compound; space group; functional; average volume per atom [Å^3/atom]
Ba2Al2O5; P4/mmm; vdW-DF2; 14.3